We ran LDA (VWN) on SrPdAuSi2 (I-4m2) (-2.4% uniaxial strain along [110]) and found that its computed energy gap is 0.00 eV.

We ran M06-SX on ordered Mg0.5Zn0.5SiAs2 (Pc, no. 7) and found that its computed energy gap is 1.95 eV.

When lanthanum yttrium oxide (P-3m1, no. 164) is calculated with PET-MAD-S 1.6 (machine-learned potential), the average κL at 300 K is 2.205 W m⁻¹ K⁻¹, the κph(300 K) perpendicular to the c axis is 2.430 W m⁻¹ K⁻¹, the lattice thermal conductivity parallel to c (300 K) is 1.755 W m⁻¹ K⁻¹ and the isotopically pure lattice thermal conductivity κ_pure at 300 K, averaged over x, y and z is 2.206 W m⁻¹ K⁻¹.

We ran DFT (r2SCAN) on MgPb2S2Se (I4/mmm, no. 139) and found that its electron band mass is 0.28 m₀.

We ran DFT (r2SCAN) on ZnSnSeO6 (P312) (remark: without LO-TO splitting) and found that its highest phonon wavenumber at q = 0 (without LO–TO splitting) is 669 cm⁻¹.

We ran DFT-LDA on CrFe2Ni (P4/mmm) (at 2.5 GPa) (remark: doubtful) and found that its electronic density of states near the Fermi level (within about 0.2 eV) is 0.674 states/eV per atom, its average vF is 2.663 10⁵ m/s, its spin polarization near EF is -69.47 % and its highest spin magnetic moment among all atomic sites is 1.946 μ_B.

We ran MS1 on A15 Mo3Ge (Pm-3n) and found that its formation energy is -0.18 eV/atom. Experimentally, it has a formation enthalpy of -21 kJ/mol.

We ran evGW@r2SCAN on RbCdTlCl6 (P312, no. 149) and found that its computed Eg (direct) is 5.776 eV.

When TaNbPt3 (Cmcm, no. 63) is calculated with DFT (r2SCAN), the lowest Γ-point phonon frequency excluding acoustic modes (imaginary reported as negative) is 65.70 cm⁻¹.

We ran DFT (PBEsol) on CsAgI2 (P4/nmm, no. 129) and found that its lowest Γ-point phonon frequency excluding acoustic modes (imaginary reported as negative) is 17.91 cm⁻¹, its relative permittivity εr (electronic contribution, averaged over directions) is 4.301 and its orientationally averaged refractive index in the long-wavelength limit is 2.074.

When EuP2O4I (P4/mmm, no. 123) is calculated with DFT (r2SCAN), the electronic density of states near the Fermi level (within about 0.2 eV) is 0.451 states/eV per atom, the spin polarization near EF is 70.17 % and the highest spin magnetic moment among all atomic sites is 6.348 μ_B.

When Ca3AuN (Pm-3m) is calculated with optB88-vdW, the lowest Γ-point phonon frequency excluding acoustic modes (imaginary reported as negative) is 73.51 cm⁻¹.